Task: estimate the r²SCAN+rVV10 result for Cs2KTlBr6 (cesium potassium thallium bromide) (Fm-3m).
Answer: density 4.26 g/cm³, energy above competing phases 34 meV/atom and cohesive energy 2.85 eV/atom

Q: What does r²SCAN+U give for Ni2TiO4 (nickel titanium oxide) (Fd-3m)?
A: The volume is 10.4 Å³ per atom.

Q: What does r²SCAN+U give for Co2OF3 (Imma)?
A: The volume is 11.1 Å³ per atom.

Task: estimate the r²SCAN+U result for KAgCrF6 (P2/m).
Answer: formation energy -2.48 eV per atom

Q: What does r²SCAN+rVV10 give for BiPtBr (bismuth platinum bromide) (F-43m)?
A: The net magnetic moment is 0.00 μB per atom.

Q: What does r²SCAN+rVV10 give for FeRuF6 (iron ruthenium fluoride) (R-3)?
A: The density is 4.71 g/cm³ and the cohesive energy is 4.36 eV/atom.

Q: What does r²SCAN give for ZrIrSi (zirconium iridium silicide) (Pnma)?
A: The formation energy is -1.20 eV per atom.

Q: What does r²SCAN give for LaBiReO5 (lanthanum bismuth rhenium oxide) (C2/m)?
A: The formation energy is -2.21 eV per atom.

Q: What does r²SCAN give for SrZnPF (P4/nmm)?
A: The formation energy is -2.12 eV per atom.

Q: What does r²SCAN give for Co(OH)2 (C2/m)?
A: The density is 3.86 g/cm³, the energy above competing phases is 50 meV/atom and the cohesive energy is 4.07 eV/atom.
In experiments on Co(OH)2 (β, C6 type, P-3m1), the density is 3.81 g/cm³.

Q: What does r²SCAN+U give for Ni5O8 (nickel oxide) (C2/c)?
A: The largest atomic moment is 1.48 μB, the magnetisation is 0.36 T, the size of the spin polarisation at Fermi level is 100 % and the lead of parallel spins over the best other order is 12 meV per magnetic atom.

Q: What does r²SCAN+U give for CoFe3O6 (cobalt iron oxide) (R3)?
A: The formation energy is -1.54 eV per atom.